First-principles data

r²SCAN predicts that rhombohedral Hf2 Ir1 V3 [R-3m] has a ρ (I ∥ a) at 300 K of 20 micro-ohm cm and a c-axis resistivity at 300 K of 16 micro-ohm cm.